Calculated properties

compound & symmetry & case & functional & average DOS within approximately ±0.4 eV of the Fermi level [states/eV per atom] \\
\hline
Mo2 N3 Zr1 & No. 187 & - & WC & 0.521 \\
Se1 Zr1 & No. 62 & at the lattice parameters of TiSe & r2SCAN+D3(BJ)-ATM+SOC & 0.328 \\
As3 Cs4 Mg2 P1 Pb2 & No. 42 & at the lattice parameters of Cs4Mg2Cd2As3P & HSE06 & 0.141 \\
S1 Se7 Sn2 W2 & No. 156 & - & rVV10 & 0.279 \\